Simulation summary

SiH2I_ad → SiHI_ad + H_ad on IrSi (011) (Si-terminated, axes b < a < c) by RPBE//rev-vdW-DF2 -> E_a from the adsorbed reactant 0.22 eV
splitting of Mo(CO)3* into co-products Mo(CO)2* and CO* on the (321) face of molybdenum by rev-vdW-DF2 (remark: this method missed its lab check) -> E_a from the adsorbed reactant 0.42 eV
cyclo[CH(O)CHCHCHCHCH](ads) → CHCHCHCHCHCHO(ads) on Rh(111) by rev-vdW-DF2 (remark: this method missed its lab check) -> E_a from the adsorbed reactant 0.89 eV
reaction Ir(MeCp)(cod)* → Ir(cod)* + (MeCp)* on Ir(211), cod: 1,5-cyclooctadiene by rev-vdW-DF2 (remark: this method missed its lab check) -> E_a from the adsorbed reactant 0.29 eV, E_TS relative to the gas-phase reactant -4.08 eV
the reaction Ru(CH3)(CO)* → Ru(CH3)* + CO* on Ru(0001) by RPBE//rev-vdW-DF2 -> E_a from the adsorbed reactant 0.28 eV
reaction Co(CH3CH(CH2)NC(CH3)NCH(CH3)CH3)(iPr-amd)* → Co(iPr-amd)* + CH3CH(CH2)NC(CH3)NCH(CH3)CH3* on Al/Co-terminated CoAl(110), iPr-amd: N,N'-diisopropylacetamidinate by r²SCAN+rVV10//rev-vdW-DF2 (remark: the same calculation in rev-vdW-DF2 missed its lab check; the energy of spin polarization is rev-vdW-DF2's; the program warned about an electronic state; the slab's lower magnetic state isn't used) -> E_a from the adsorbed reactant 0.73 eV
splitting of surface-bound CH2CH into surface-bound CH2C and one hydrogen adatom on the silicon/titanium-terminated (131) face of C54 TiSi2 (a-axis shortest, c-axis longest) by r²SCAN+rVV10//rev-vdW-DF2 (remark: the same calculation in rev-vdW-DF2 missed its lab check) -> E_a from the adsorbed reactant 0.83 eV
the reaction SiF2CH3* → CH3* + SiF2* on Si-terminated hexagonal MoSi2(10-11) by RPBE//rev-vdW-DF2 -> E_a from the adsorbed reactant 0.79 eV
bond scission in CH2CH* to give CH2* and CH* on NiSi(010) with a mixed Ni–Si termination (axis convention b < a < c) by rev-vdW-DF2 (remark: this method missed its lab check; the surface itself rearranges; the barrier may be too low, as DFT didn't follow the whole path) -> E_a from the adsorbed reactant 1.42 eV
CH2CH* → C2H2* + H* on the Si-terminated TaSi2(10-12) surface by r²SCAN+rVV10//rev-vdW-DF2 (remark: the same calculation in rev-vdW-DF2 missed its lab check) -> E_a from the adsorbed reactant 0.80 eV
the reaction CCHCHCHC* → CHCHC* + CHC* on Si-terminated Mo3Si(110) by rev-vdW-DF2 (remark: this method missed its lab check) -> E_a from the adsorbed reactant 1.21 eV
CH2OH* → HCHO* + H* on the Si-terminated CoSi2(111) surface by optB88-vdW//rev-vdW-DF2 (remark: the same calculation in rev-vdW-DF2 missed its lab check) -> E_a from the adsorbed reactant 0.89 eV
loss of the acac ligand from Al(acac)I2* yielding AlI2* + acac* on the Al/Ir termination of IrAl(110), acac: acetylacetonate by rev-vdW-DF2 (remark: this method missed its lab check; the barrier may be far too high, as the path may not begin at the reactant's lowest pose; DFT didn't follow the whole path) -> E_a from the adsorbed reactant 1.01 eV, E_TS relative to the gas-phase reactant -1.46 eV
reaction Ni(iPr-amd)2* → Ni(CH3CH(CH2)NC(CH3)NCH(CH3)CH3)(iPr-amd)* + H* on Al/Ni-terminated NiAl(110) precovered with 2.4 CH3 per nm², 1.64 nm² cell, iPr-amd: N,N'-diisopropylacetamidinate by optB88-vdW//rev-vdW-DF2 (remark: the same calculation in rev-vdW-DF2 missed its lab check on clean surfaces' barriers) -> E_a from the adsorbed reactant 1.29 eV
Al(CH3)Cl2* → Al(CH3)Cl* + Cl* on the Al-terminated Al3Ta(110) surface by RPBE//rev-vdW-DF2 -> E_a from the adsorbed reactant 0.40 eV, E_TS relative to the gas-phase reactant -0.75 eV
reaction CH* → C* + H* on Ni-terminated δ-Ni2Si(100) (axes b < a < c) by RPBE//rev-vdW-DF2 -> E_a from the adsorbed reactant 1.18 eV
decomposition of adsorbed Al(N(CH3)2)F2 to surface-bound Al(N(CH3)2)F and one F adatom on the Al-terminated (100) surface of RuAl by rev-vdW-DF2 (remark: this method missed its lab check) -> E_a from the adsorbed reactant 1.07 eV, E_TS relative to the gas-phase reactant -1.89 eV
C–H scission step C5H5(a) → cyclo[CCHCHCHCH](a) + H(a) on the Al3Sc(111) slab with Al/Sc termination by RPBE//rev-vdW-DF2 -> E_a from the adsorbed reactant 1.75 eV
decomposition of adsorbed CH3N to adsorbed CH2N and adsorbed H on silicon-terminated HfSi(210) (indexed with b < c < a) by r²SCAN+rVV10//rev-vdW-DF2 (remark: the same calculation in rev-vdW-DF2 missed its lab check) -> E_a from the adsorbed reactant 0.99 eV